Calculated properties

Within PBEsol on r²SCAN+rVV10 geometries, a slab model of the orthorhombic Pca21 HfO2 (001) surface (free-standing, 6 cation layers) (1×2 slab, polar direction c, coverage of 2 OH⁻ (positive face) and 2 H⁺ (negative face) per 52 Å² cell, 1 substitutional Ce per cell on the Hf sublattice in the negative face's first cation plane) (remark: not checked against measurements) is found to have a solution energy (taking up fluorite CeO2 and giving off monoclinic HfO2) of -0.464 eV per Ce.